Computed values

formula  symmetry  case  theory  remark  average DOS within approximately ±0.2 eV of the Fermi level [states/eV per atom]
Au7Ag2In2  C2/m, no. 12  (110) surface plane, 6.2 Å film  PBEsol  doubtful: the cells may differ in a second way, such as a distortion that only some of them made, so their differences needn't come from the stated change  0.352